formula	system	method	remark	result
freestanding (010)-oriented Hf$_{0.5}$Zr$_{0.5}$O$_2$ thin film 6 cation layers thick, cut from the ferroelectric orthorhombic Pca2_1 phase	[001] polar axis, Hf and Zr on alternating atomic planes, H$_2$O adsorbed on both surfaces at 3 per 27 Å² each	PBEsol on r²SCAN+rVV10 geometries	not checked against measurements	energy relative to the bulk monoclinic (P21/c) phase and free H2O at 0 K -85.6 meV per cation; energy of the crystal that it was cut from relative to the bulk monoclinic (P21/c) phase 55.2 meV per cation
free-standing ($\bar{1}$01) slab of monoclinic (P21/c) HfO$_2$ with 8 cation layers	with 1 adsorbed H$_2$O per face in a 35 Å² surface unit cell	PBEsol on r²SCAN+rVV10 geometries	not checked against measurements	energy relative to the bulk monoclinic (P21/c) phase and free H2O at 0 K 184.8 meV per cation
free-standing (100) slab of monoclinic (P21/c) ZrO$_2$ with 6 cation layers	with 4 adsorbed H$_2$O per face in a 28 Å² surface unit cell	PBEsol on r²SCAN+rVV10 geometries	not checked against measurements	energy relative to the bulk monoclinic (P21/c) phase and free H2O at 0 K -283.1 meV per cation